GdFeO3-type YVO3, Pb on the Y site (Pb_Y), 1 of 8 replaced | GGA-PBEsol | density of states within about 0.4 eV of the Fermi level: 0.473 states/eV per atom | spin polarisation near the Fermi level: 96.12 % | net spin moment of the cell: 15 μB | largest spin moment on one atom: 1.356 μB
Cu4MnSi2S7 [P1] | GGA-PBEsol | largest spin moment on one atom: 4.014 μB
GaSnBi(100) surface [I4mm], 12.0-Å-thick slab | r²SCAN | density of states within about 0.2 eV of the Fermi level: 0.450 states/eV per atom
SrNiF4 [Cmc2_1] | HISS (remark: not the ground state) | calculated band gap: 7.1 eV
Y3Sb2Se [P-3m1] | PET-OMAD-S (machine-learned potential) (remark: without LO-TO splitting) | highest zone-center phonon: 187 cm-1
dicesium uranium hexabromide [Fm-3m], Ta on the U site (Ta_U), 1 of 4 replaced | HSE (remark: doubtful) | calculated widest gap near the Fermi level: 1.484 eV
BaCuSn [C2/m], (110) surface, 8.3 Å film | GGA-PBEsol | surface energy: 0.9 J/m2
Zr3NbC2N2(11-20) surface [R-3m], 8.1-Å-thick slab | r2SCAN+SOC | density of states within about 0.2 eV of the Fermi level: 0.366 states/eV per atom
Sr2MnO3Cl(100) surface [P4/nmm], 9.6-Å-thick slab | GGA-PBEsol | work function: 3.1 eV
SnPt3Se8 [C2/m], neutral F interstitial (F_i), 24-atom cell, chemical potentials of the pure elements | rVV10 (remark: doubtful: it relaxed to a cell whose proportions differ from the given one's by over 8%) | formation energy: -1.3 eV
V7W2Mo2(100) surface [C2/m], 10.8-Å-thick slab | PET-OMAD-S (machine-learned potential) | surface energy: 3.2 J/m2
Pd2Ga2Cd [P-3m1] | optPBE-vdW | volume: 18 Å³/atom